Simulation summary

| Formula | Symmetry | System | Functional | Density of states within about 0.2 eV of the Fermi level [states/eV per atom] |
|---|---|---|---|---|
| Zr₂NbN₃ | I4/mmm | +1% uniaxial strain along [001] | GGA-PBEsol | 0.403 |